DFT (LDA) run on WMo2Al (space group Fm-3m, #225), neutral aluminum vacancy, supercell size: 32 atoms, reference: pure elements (remark: doubtful: it includes the strain energy of another functional's geometry) finished: defect formation energy = 3.52 eV
MS1 run on Sc4InN3 (space group P63/mmc), neutral Sc interstitial, 48-atom cell, from the pure elements (remark: doubtful: it includes the strain energy of another functional's geometry) finished: defect formation energy = 3.23 eV